{"compound": "MnO8Rh2Te", "space_group": "P2/m, monoclinic", "method": "r2SCAN+U", "remark": "has imaginary modes; may be too low, without LO-TO splitting", "highest phonon frequency [cm-1]": 749}